Formula & Case & Method & Local moment on the Si atom (charge -1, in its PAW sphere) [μB] \\
\hline
YAG (Y3Al5O12) & silicon at the oxygen position & DFT (r2SCAN) & 0.23 \\